Calculated properties

Crystal; Symmetry; Functional; Result
Zn3Y7; #38; r2SCAN meta-GGA; "Y 4d orbital occupancy per atom 2.3; mean energy of the filled yttrium 4d states measured from the Fermi level -1.13 eV; Zn 3d orbital occupancy per atom 9.9; mean energy of the filled zinc 3d states measured from the Fermi level -7.02 eV"
C10H22Br2N4O2; #2; r2SCAN+rVV10; "electron density-of-states effective mass 7.3 m_0; effective conduction band density of states (300 K) 5e+20 cm^-3; energy separation to the next conduction band 0.09 eV; hole mass 20 m_0; hole DOS mass mdh 15 m_0; Nv at 300 K 1.5e+21 cm^-3"